Calculated properties

According to PBE, the scandium gallium aluminum nitride Sc2GaAl3N6 [No. 8] has a mass per unit volume of 3.736 g/cm^3, an average nearest-neighbor distance of 1.942 Å, a length of lattice vector a of 11.79 Å, a b of 3.271 Å, a lattice parameter c of 7.667 Å and a lattice parameter β (conventional cell) of 102.6 deg.